DFT-PBE predicts that Ir₂CoNi₅Si₈ (No. 6) (+1% uniaxial deformation along [010]) has a unit-cell parameter a of 5.239 angstrom, a b lattice parameter of 3.372 angstrom, a unit-cell parameter c of 11.64 angstrom, a mass density of 7.764 g cm⁻³, an avg. NN distance r_NN of 2.309 angstrom and a shortest Co–neighbor distance in the first coordination shell of 2.266 angstrom.

DFT-r2SCAN predicts that a 2D sheet of BAs (remark: without LO-TO splitting) has a maximum zone-center phonon frequency (no LO-TO splitting) of 836 cm⁻¹.

revTPSS predicts that Pb₂SSe (No. 129) has an electron band mass of 0.13 mₑ.

MACE-MPA-0 (machine-learned potential) gives RuNbO₄ (No. 65) (+2.4% uniaxial deformation along [010]) a cell volume per atom of 11.8 Å³/atom.